Computed values

AlIn<sub>5</sub>N<sub>6</sub> (P31m) by DFT-PBE -> calculated band gap 0.21 eV